Simulation summary

Formula; Symmetry; Functional; Remark; Energy of mixing from Li4GeO4 and Li4SiO4 in the Cmcm structure [meV/atom]
Li8SiGeO8; Amm2; DFT (LDA); doubtful: it includes the strain energy of another functional's geometry; 1.160